{"formula": "ordered Ga0.25Al0.75N", "sg": "Pm", "xc": "r2SCAN meta-GGA", "mean atomic volume [Å³ per atom]": 10.6}
{"formula": "TiS2", "sg": "P-3m1", "case": "+2.4% uniaxial strain along [1-100]", "xc": "PBE+D3(BJ)", "remark": "without LO-TO splitting", "ω_max(Γ) [cm-1]": 372}